PBEsol predicts that the (110) surface of Sr2HfSiO6 (space group Fm-3m) (8.2 Å film) has an electron affinity of 3.89 eV.
r2SCAN predicts that the (100) surface of KMgBi (space group P4/nmm) (7.3 Å film) has an electron affinity of 2.97 eV.
LDA predicts that a 2D sheet of monoclinic Bi$_{2}$InSbTe$_{6}$ (space group Pm) (1 ML) (remark: doubtful) has an electron affinity of 5.03 eV.
LDA predicts that a (1 1 0) slab of orthorhombic titanium tin sulfide TiSnS$_{4}$ (space group Imma) (thickness t = 10.0 Å) has an electron affinity of 5.47 eV.
Measurements on InP (F-43m) find an electron affinity of 4.4 eV (300 K). PBE gives a (11$\bar{2}$0) slab of WZ indium monophosphide (thickness t = 6.3 Å) an electron affinity of 4.17 eV.
HSE06 gives a (0001) slab of corundum-type diindium trisulfide (thickness t = 11.9 Å) an electron affinity of 5.66 eV.
PBE+D3 predicts that a 2D sheet of InSb$_{3}$Te$_{6}$ (remark: doubtful) has an electron affinity of 4.55 eV.
r2SCAN predicts that a (1 1 1) slab of vacancy-ordered double perovskite dicesium tin hexaiodide (thickness t = 20.0 Å) has an electron affinity of 5.39 eV.
r2SCAN predicts that a 2D sheet of monoclinic Mo$_{4}$Se$_{5}$S$_{3}$ (space group Cm) (N = 2 layers) (remark: doubtful) has an electron affinity of 4.00 eV.
LDA predicts that the (0001) surface of ilmenite-type MgSnO3 (space group R-3) (9.3 Å film) has an electron affinity of 3.15 eV.
Experiment gives the (110) surface of GaAs (F-43m) an electron affinity of 4.07 eV (single crystal, (110) face, photoelectric threshold minus gap). HSE06@PBE gives a (1 1 0) slab of gallium monoarsenide (thickness t = 16.3 Å) an electron affinity of 4.00 eV.
r2SCAN gives a (1 0 0) slab of orthorhombic TiPtSiGe (space group Pmn2$_{1}$) (thickness t = 3.6 Å) an electron affinity of 4.13 eV.